Computed values

Within r2SCAN+rVV10 with independent particles and HSE06's gap, where absorption reaches 1 per μm, hexagonal HgIn2Se2 [P-6m2] is found to have a photon energy at which absorption reaches 1 per μm of 1.36 eV.
monoclinic Na3Hg6Sn4F23 [C2] was studied in r2SCAN with independent particles and HSE06's gap, where absorption reaches 1 per μm (remark: by direct transitions alone, 0.17 eV above the indirect gap), where its photon energy at which absorption reaches 1 per μm equals 3.34 eV.
monoclinic HfGeSb2Te6 [Cm] (gap: G0W0, wavelength: 1064, thickness: 500) was studied in r2SCAN+rVV10 with independent particles and G0W0's gap, where absorption reaches 1 per μm (remark: by direct transitions alone, 0.20 eV above the indirect gap), where its photon energy at which absorption reaches 1 per μm equals 0.96 eV.
Within r2SCAN with independent particles and HSE06's gap, where absorption reaches 1 per μm, LuAgS2 [Pnma] is found to have a photon energy at which absorption reaches 1 per μm of 3.26 eV.
Within r2SCAN+rVV10 with independent particles and HSE06's gap, where absorption reaches 1 per μm, RbCdSb [P-6m2] (remark: by direct transitions alone, 0.15 eV above the indirect gap) is found to have a photon energy at which absorption reaches 1 per μm of 0.77 eV.
tetragonal BaAgF5 [I-4m2] was studied in an independent-particle absorption spectrum (r2SCAN+rVV10, shifted to HSE06's gap), where its photon energy at which absorption reaches 1 per μm equals 2.44 eV, its electronic permittivity by independent particles equals 2.67, its spread of the onset of absorption between polarisations equals 0.04 eV and its calculated height of the onset of absorption above the band gap equals 0.56 eV.
Within an independent-particle absorption spectrum (r2SCAN, shifted to HSE06's gap), monoclinic barium tellurite [P2_1/m] is found to have a photon energy at which absorption reaches 1 per μm of 3.90 eV, an electronic permittivity by independent particles of 3.77, a Abbe number of 24.0, a spread of the onset of absorption between polarisations of 0.77 eV, an absorption coefficient at 240 nm of 29.78 per μm and a calculated height of the onset of absorption above the band gap of 0.01 eV.
Within r2SCAN+rVV10 with independent particles and HSE06's gap, where absorption reaches 1 per μm, monoclinic KB2PO6 [Cc] (gap: HSE06, wavelength: 250, thickness: 500) (remark: 0.64 eV above the gap) is found to have a photon energy at which absorption reaches 1 per μm of 8.16 eV.